free-standing Hf0.5Zr0.5O2 slab (parent phase: monoclinic P21/c, orientation: (-111), cation layers: 6), Hf and Zr in alternate planes, 2×1 cell, bare, doped with 2 Y for Hf and 1 O vacancy per 88 Å² cell, dopants in the second cation layer by one-shot HSE06 on r²SCAN+rVV10 orbitals and geometries (remark: not checked against measurements; includes a move of the O vacancy to the surface) -> solution energy (taking up bixbyite Y2O3 and giving off monoclinic HfO2) 0.446 eV per Y
SiH3(NMe2) adsorbed on AlN(0001), with OH on three in four of the top Al atoms and H2O on the rest, 1.00 intact molecules per nm² by rev-vdW-DF2//r²SCAN+rVV10 (remark: not checked against measurements; the slab has an unscreened polarization field; the surface is metastable, as it has a lower form; at best metastable, as a reacted form is lower in r2SCAN+rVV10) -> adsorption energy (negative if bound) -0.52 eV
polar orthorhombic hafnia (Pca21), substitutional Zr impurity at the Hf site next to a substitutional Ta impurity at the Hf site (Zr_Hf–Ta_Hf), charge -1, spin 1, about C1 symmetry, nucleus: Ta with 7 O at 2.12 to 2.30 Å, part of the defect and with the most spin by PBEsol on HSE06 geometries (remark: the electron may be partly the host's own) -> net spin on the atom (in its Voronoi cell) 1.091 electrons
O vacancy near the amorphous ZrO2/amorphous SiO2 interface, at a depth of 4.7 Å in amorphous ZrO2 from interface 2, 2-fold coordinated by Zr by HSE06 (remark: one site in one model; a metastable level; the glass itself may hold the carrier; includes a wider rearrangement of the stack; not converged with the cell's size; an unsure charge correction; a lower structure may be missing; this method missed its lab check; includes rebonding) -> vertical level above valence band of amorphous ZrO2 (charge +1 to +2) 2.90 eV, relaxation energy after the vertical transition (charge +1 to +2) 1.65 eV, mass-weighted displacement ΔQ between the charge states (+2/+1) 21.1 amu^½ Å
the gas-phase protolysis ZnH(C2H5) + H2 → ZnH2 + C2H6 by transition-state theory with Eckart tunneling on PBE0-D3(BJ)//ωB97X-D3(BJ) (remark: the same calculation in ωB97M-V missed its lab check on rates) -> log10 of the rate constant in cm³ molecule⁻¹ s⁻¹ (100 °C, high-pressure limit) -31.8, log10 of the rate constant in cm³ molecule⁻¹ s⁻¹ (200 °C, high-pressure limit) -27.7, log10 of the rate constant in cm³ molecule⁻¹ s⁻¹ (300 °C, high-pressure limit) -25.0, log10 of the rate constant in cm³ molecule⁻¹ s⁻¹ (400 °C, high-pressure limit) -23.0
a-In-Zn-O (cation ratio In:Zn = 1:2), O atom (bonded to 4 Zn; 3.06 Å from the defect) at an O vacancy holding one H (charge +1; as H on metal; the missing O was bonded to 1 In and 3 Zn; nearest metals Zn at 1.9 Å, Zn at 1.9 Å, In at 2.4 Å, Zn at 2.8 Å and In at 3.0 Å) by LAK on r²SCAN geometries (remark: such values missed their lab check; a learned potential made the glass; includes a lasting rearrangement of the glass) -> quadrupole coupling C_Q of ¹⁷O 1.62 MHz
a free-standing (001) film of 6 cation layers cut from antipolar orthorhombic (Pbca) ZrO2, indexed on a 10.1 × 5.3 × 5.1 Å cell, bare, doped with 1 Sr for Zr and 1 O vacancy per 53 Å² cell, dopants in the outermost cation layer by r²SCAN+rVV10 (remark: not checked against measurements) -> solution energy (taking up rock-salt SrO and giving off monoclinic ZrO2) -1.169 eV per Sr, change on doping in the vacuum-level step (face near the dopants minus far face) -0.61 eV
amorphous In-Ga-Zn-O (In:Ga:Zn = 3:2:1), O atom (bonded to 2 In and 1 Ga; 3.23 Å from the defect) at an O vacancy (charge +2; the missing O was bonded to 1 In, 1 Ga and 2 Zn; nearest metals In at 2.2 Å, Zn at 2.3 Å, Ga at 2.5 Å, Zn at 2.6 Å and In at 3.6 Å) by LAK on r²SCAN geometries (remark: such values missed their lab check; a learned potential made the glass; includes a lasting rearrangement of the glass) -> quadrupole coupling C_Q of ¹⁷O 3.89 MHz
CH3 adsorbed on Al/Ir-terminated IrAl(110) precovered with 15.6 Ir per nm², 1.02 nm² cell by rev-vdW-DF2 (remark: an adsorbed state may be short-lived) -> shortest bond from adsorbate C to surface Ir 2.06 Å, C-H bond length within the adsorbate 1.10 Å
thermal ALD of NiAl on Al-terminated NiAl(100) from NiCp(NO), then AlCl3, then H2, doses: 10 Pa for 2 s then 100 Pa for 10 s then 100 Pa for 10 s, with 5 s purges by a mean-field microkinetic model on rev-vdW-DF2 (worse than guessing on published processes) (remark: this model missed its lab check; growth from the precursor alone may be false; the precursor already loosens a ligand as it lands; the model has no sink for the precursor's carbon, so any that stays limits growth; saturation is unsure, as dense layers rebuild the surface; no growth of NiAl, with solid AlN favoured; that may be false, as this functional puts deposition too far uphill; not yet steady) -> net Al growth per cycle (300 °C) 0.00 atoms/nm², net Ni growth per cycle (300 °C) 0.00 atoms/nm²
regular Si–N bond in the interfacial region of Si2N2O on Si(001), 2.2 Å into the amorphous Si2N2O from interface 1, total charge 0, reaction: Si-N + H2 → Si-H + H-N by r²SCAN+rVV10 (remark: one path at one site in one model; the top is that of the reactants' approach, before the bond breaks; not checked against measurements) -> forward barrier 0.84 eV, reverse barrier 1.67 eV
amorphous In-Ga oxide (In:Ga = 3:1), O atom (bonded to 2 In and 1 Ga; 2.99 Å from the defect) at interstitial H (charge -1; as H on metal; nearest metals In at 1.9 Å, In at 1.9 Å, In at 2.4 Å, In at 3.1 Å and In at 3.2 Å) by HSE06 on r²SCAN geometries (remark: such values missed their lab check; a learned potential made the glass; usually not the lowest form at this charge) -> quadrupole coupling C_Q of ¹⁷O 5.97 MHz
defect complex of N_O and H near the interface of amorphous SiO2 on amorphous InGaZnO4, depth in a-InGaZnO4 = 1.1 Å, relative to interface 2 by TASK (remark: one site in one model; one charge is only metastable; the glass itself may hold the carrier; the same calculation in HSE06 missed its lab check) -> transition level above valence band of amorphous InGaZnO4 (+1/0) -0.72 eV
hydroxylated hexagonal La2O3(0001) (10.0 OH/nm²), Cl atom (in Cl4Ta; bonded to Ta; one of 4 alike) of the adsorbed product of the step O-H* + TaCl5 → O-TaCl4* + HCl, adsorbate coverage of 0.83 per nm² by r²SCAN on r²SCAN+rVV10 geometries (remark: one of several forms of this termination; the surface is metastable, as it has a lower form; the product may have lower forms; a little less sure, as it converged slowly) -> Bader charge of Cl (with the core hole, counting its charge) 0.08 e, adsorbate's gain of Bader electrons with the core hole (which overstates the charge transfer) 0.17
amorphous In-Ga-Zn-O (In:Ga:Zn = 2:1:3), Zn atom (bonded to 4 O; 3.77 Å from the defect) at interstitial H (charge +1; as a hydroxyl; nearest metals Zn at 2.3 Å, Ga at 2.5 Å, Ga at 2.6 Å, In at 2.6 Å and In at 2.9 Å) by LAK on r²SCAN geometries (remark: such values missed their lab check; a learned potential made the glass) -> quadrupole coupling C_Q of ⁶⁷Zn 21.2 MHz
a-In-Zn-O (cation ratio In:Zn = 1:5), O atom (of a hydroxyl; neighbours Zn at 1.93 Å (which has 4 O), Zn at 1.93 Å (4 O); H at 1.022 Å; 1.02 Å from the defect) at interstitial H (charge -1; as a hydroxyl; nearest metals Zn at 2.4 Å, Zn at 2.6 Å, Zn at 2.7 Å, Zn at 2.9 Å and Zn at 3.0 Å) by r2SCAN (remark: not checked against measurements; a learned potential made the glass; it may ionize in a larger cell; metals trap two of the electrons, and in HSE06 such forms are almost never as stable as charge +1; without the cell's charged background, about 0.2 eV higher per unit of positive charge; with the core hole its sign may differ) -> initial-state O 1s binding-energy shift (relative to its element's mean in the defect-free film) -0.22 eV, initial-state O 1s binding-energy shift (relative to the same atom without the defect) 0.26 eV
amorphous In-Ga-Zn-O (In:Ga:Zn = 4:2:3), H atom (neighbours Ga at 1.68 Å (which has 2 O), Zn at 1.91 Å (4 O); nearest O at 2.64 and 2.94 Å) at an O vacancy holding one H (charge 0; as H on metal; the missing O was bonded to 1 In, 1 Ga and 1 Zn; nearest metals Ga at 2.1 Å, Zn at 2.2 Å, In at 2.5 Å, Zn at 3.0 Å and Zn at 3.5 Å) by HSE06 on r²SCAN geometries (remark: a learned potential made the glass; it may ionize in a larger cell; this form is never the stable one in HSE06) -> net s spin on the atom (in its PAW sphere) 0.023 electrons
Tl-doped 3C-SiC (F-43m, 7.6×10²⁰ cm⁻³, 1.56% of C sites substituted), periodic neutral impurities, r2SCAN lattice of the undoped host, spin-orbit coupling neglected by LAK on r²SCAN geometries (remark: not checked against measurements) -> shift on doping of the lowest level into which the valence band edge splits (majority spin) -0.116 eV, spectral weight of the lowest level into which the valence band edge splits (majority spin) 88 %, shift on doping of the second-lowest level into which the valence band edge splits (majority spin) 1.707 eV, spectral weight of the second-lowest level into which the valence band edge splits (majority spin) 8 %
quartz (silica) (P3221), substitutional As impurity at the Si site next to a substitutional Al impurity at the Si site (As_Si–Al_Si), minimum-energy configuration at every charge state by HSEsol (remark: the pair may not be bound; not checked against measurements) -> transition level above valence band (0/-2) 5.50 eV, pressure coefficient of the transition level's height above the valence band (0/-2) 69 meV/GPa, pressure coefficient of the transition level's depth below the conduction band (0/-2) 35 meV/GPa
individual Zn atom on the (111) surface of Cu by r²SCAN+rVV10 (remark: this method missed its lab check on metal adatoms) -> adsorption energy from the free atom (negative if bound) -1.523 eV
B diffusion along the coincidence interface of Rh(111) with Al-terminated α-Al2O3(0001), matched at 3:1 surface cells, rotated by 30°, Al2O3 strained by -2.2% and -2.2% by PBEsol (remark: the same calculation in r2SCAN missed its lab check; an idealized interface; the cell's two interfaces act on each other across the thin layer) -> migration barrier of the interstitial B (along [-101]) 1.48 eV, migration barrier of the interstitial B (along [1-21]) 1.48 eV
gaseous NbF5(PMe3), name: pentafluoro(trimethylphosphine)niobium by ωB97X-D3(BJ) -> largest F-Nb-P angle 177 degrees
beta-gallium(III) oxide (C2/m), substitutional Mg impurity at the Ga site next to a substitutional Fe impurity at the Ga site (Mg_Ga–Fe_Ga), charge +1, spin 3/2, on the Ga site with 6 O at a mean 2.00 Å and the Ga site with 6 O at a mean 2.00 Å, about C1 symmetry, nucleus: Mg with 6 O at 1.97 to 2.20 Å, part of the defect, 3.08 Å from the atom with the most spin by PBEsol on HSE06 geometries (remark: the ground state is unsure) -> net spin on the atom (in its Voronoi cell) 0.007 electrons
dissociative ionization of isolated GaH2(hexamethyldisilazide) by electron impact, forming GaH2 plus a rearranged hexamethyldisilazide cation and 2 electrons, hmds: bis(trimethylsilyl)amido by ωB97M-V//ωB97X-D3(BJ) (remark: not checked against measurements) -> thermochemical threshold energy at 0 K 9.66 eV